Within DD-PBE0 on HSE06 geometries, La on Hf's site next to interstitial H in HfO2 (Pca21) (charge +1, spin 1/2, about C1 symmetry, nucleus: Hf with 7 O at 2.02 to 2.29 Å, 2.09 Å from the atom with the most spin) (remark: a lower, rearranged state exists; the electron may be partly the host's own) is found to have a net spin on the atom (in its Voronoi cell) of -0.011 electrons.